DFT-HSE06 predicts that a Cd4TeSe3(100) slab (Pmm2, No. 25) (Cd2Se2-terminated, with Cd2TeSe beneath, from the bulk band edges) has an electron affinity of 4.6 eV.
r²SCAN with HSE06 band edges predicts that the V_Ca defect in γ-Ca2SiO4 (site 4a at 0 0 0, in the growth that favours it most) (remark: further charges may be stable) has an E_form (EF at midgap) of 1.39 eV.
DFT-r2SCAN predicts that a ScAuAl4Ge2(10-14) slab (R-3m, No. 166) (Al-terminated, with Al and Ge beneath) has a surface energy per unit area of 0.9 J m-2.
r²SCAN with HSE06 band edges gives Tm on Pr's site in PrBO3 (Pnma) (remark: 4f levels left out) a (+1/0) defect level above the top of the valence band of 0.84 eV and a (+1/0) defect level below the bottom of the conduction band of 5.50 eV.
r²SCAN+rVV10 with HSE06 band edges predicts that the S_Se defect in GeSeS (P2_1/c, No. 14) (in the growth that favours it most) has an E_form (EF at midgap) of 0.04 eV.
DFT-r2SCAN predicts that a VMnFeSi(110) slab (F-43m, No. 216) (VMnFeSi-terminated, with VMnFeSi beneath) has a directionally averaged tensile surface stress of 3.5 N/m.
r²SCAN with HSE06 band edges predicts that the Tb_Cd defect in Cd5OS4 (I-4m2, No. 119) (site 4e at 0 0 0.22, in the growth that favours it most) has an E_form at the VBM (q = +1) of -0.19 eV and an E_form at the VBM (q = 0) of 1.53 eV.
DFT-HSE06 gives interstitial Sb in Ga8SbAs7 (F-43m) a (+1/0) defect level above the top of the valence band of 0.14 eV and a (+1/0) defect level below the bottom of the conduction band of 0.77 eV.